compound & space group & system & functional & remark & result \\
\hline
triclinic CsBi2Br7 & P-1, #2 & (001)-oriented surface, Br termination above Br and Bi, from the bulk band edges & r2SCAN+rVV10 & - & electron affinity 4.09 eV \\
orthorhombic BaSi6ON8 & Imm2, #44 & N_O defect, under the most favorable growth conditions for the defect & r2SCAN with HSE06 band edges & - & formation energy with Fermi level at valence band top (charge +1) 1.98 eV; formation energy with Fermi level at valence band top (charge 0) 1.80 eV; formation energy with Fermi level at valence band top (charge -1) 3.41 eV \\
TlAgS & Pnma & (101) surface, ending in Ag over Tl2S & r2SCAN meta-GGA & - & outer atoms move out from slab middle (Ag) -0.43 Å \\
ordered ferroelectric Hf0.5Zr0.5O2 & - & C hopping between interstitial positions, charge state -2 & RPA+ on HSE06's orbitals & this method missed its lab check & migration barrier (along [1 0 0]) 1.14 eV \\